First-principles data

HSE06 run on Ga6Sb5N [P31m] (remark: doubtful: it includes the strain energy of another functional's geometry) finished: energy of mixing from GaN and GaSb in the P63mc structure = 139.3 meV/atom